gallium monoarsenide (GaAs), Hg_Ga, charge state -1 by r2SCAN meta-GGA (remark: such values missed their lab check, which had only other elements; one k-point can split like atoms by about 0.3 eV) => mean initial-state Ga 2p binding energy shift of 12 atoms at 4.0 Å from the defect centre, relative to the pristine crystal -0.31 eV